DFT results

| crystal | space group | method | volume [Å³ per atom] |
|---|---|---|---|
| InNi2Ca2 | C2/c | r²SCAN | 20.9 |
| Sc3AgO | I4/mcm | r²SCAN | 16.9 |
| CsCu2PuCl8 | P-3m1 | r2SCAN+rVV10 | 31.6 |
| TiPdZn | P-3m1 | r²SCAN | 15.1 |